DFT results

Crystal  Symmetry  Case  Functional  Remark  Result
monoclinic WMoS2Te2  Pm  neutral tungsten monovacancy (V_W) (site 1 of 2), 24-atom cell, μi = μi(pure element)  HSE06  doubtful: it includes the strain energy of another functional's geometry  formation energy 4.1 eV
Hf2Ta2SSe7  P3m1  -  r²SCAN  -  density of states within about 0.4 eV of the Fermi level 0.343 states/eV per atom
monoclinic GeBiSbTe4  C2/m  2D slab, number of layers: 1  rev-vdW-DF2  -  formation energy -0.1 eV per atom
monoclinic Ni2AuCu8(001) slab  C2/m  11.0 Å thick layer  PBEsol  -  surface energy 2.3 J/m²
orthorhombic Zn5STe4(100) slab  Imm2  6.3 Å thick layer  LDA  -  electron affinity 3.7 eV
monoclinic Cu2Ga2STe3  C2  copper-site silver (Ag_Cu), 1-in-8 replacement  r²SCAN+SOC  doubtful: it includes the strain energy of another functional's geometry  substitution energy 0.2 eV
hexagonal SrPtSb  P-6m2  -  HSE06  -  density of states within about 0.2 eV of the Fermi level 0.407 states/eV per atom; mean Fermi velocity 7.568 10⁵ m/s
trigonal ZrMoCN  P3  zirconium-site tin (Sn_Zr) (3-fold site), 1-in-9 replacement  HSE06  doubtful: it includes the strain energy of another functional's geometry  substitution energy 3.1 eV
tetragonal YScCu2O2Se2  P4mm  neutral antisite copper on the selenium sublattice (Cu_Se) (site 2 of 2), simulation box of 32 atoms  HLE16  -  net spin moment of the cell 0.998 μB; largest spin moment on one atom 0.180 μB
rhombohedral Zn7S5SeTe  R3m  neutral sulfur self-interstitial (S_i), 42-atom cell, μi = μi(pure element)  r²SCAN  -  formation energy 1.3 eV
TaRh2  Pnma  -  r²SCAN-L  -  density of states within about 0.4 eV of the Fermi level 0.568 states/eV per atom
CsLaS2  R-3m  P substituting for S, 1 in 14  vdW-DF-cx  -  net spin moment of the cell 0.999 μB; largest spin moment on one atom 0.290 μB
Re2S3Te  P-1  I substituting for S (site 2 of 3), 1 in 18  r²SCAN+rVV10  -  net spin moment of the cell 1 μB; largest spin moment on one atom 0.467 μB
tetragonal Y2Sc2Ge2N(100) slab  I4/mmm  10.6 Å thick layer  HSE06  doubtful: it includes the strain energy of another functional's geometry  surface energy 1.5 J/m²
tetragonal AlTiTaO6  P42nm  neutral antisite tantalum on the aluminum sublattice (Ta_Al), simulation box of 36 atoms  HSE06  -  calculated widest gap near the Fermi level 2.155 eV; calculated gap between filled and empty levels 1.416 eV; net spin moment of the cell 2 μB; largest spin moment on one atom 0.761 μB
FeAl3  P42/mnm  (001) surface, 9.4 Å film  WC  -  calculated band gap 0.0 eV
tetragonal Sr2ZnTe2F2  P-4m2  fluorine-site oxygen (O_F) (site 2 of 2), 1-in-8 replacement  PBEsol  -  substitution energy 2.1 eV
triclinic CaMg3Nb2N6  P1  -  optB88-vdW  -  electron effective mass 0.69 electron masses
tetragonal Hf4FePt  P4/mcc  iron-site osmium (Os_Fe), 1-in-4 replacement  HSE06  -  substitution energy -2.0 eV
orthorhombic Mn2Ni5Si  Pbam  -  PBEsol  -  density of states within about 0.4 eV of the Fermi level 0.618 states/eV per atom; spin polarisation near the Fermi level -15.26 %; largest spin moment on one atom 3.283 μB
trigonal BaLaZn2Si2  P-3m1  zinc-site gallium (Ga_Zn), 1-in-8 replacement  vdW-DF2  -  density of states within about 0.4 eV of the Fermi level 0.511 states/eV per atom
trigonal Ni2In2Bi  P3m1  -  PBEsol  -  bulk modulus 87 GPa
rhombohedral yttrium monoaluminate  R-3c  neutral aluminum monovacancy (V_Al), simulation box of 40 atoms  PBEsol  doubtful: the moment doesn't fit the electron count, so bands are partly filled on this k-mesh  net spin moment of the cell 2.871 μB; largest spin moment on one atom 0.231 μB
CoPd2PtSe6  R-3  -  OFR2  -  volume 19 Å³ per atom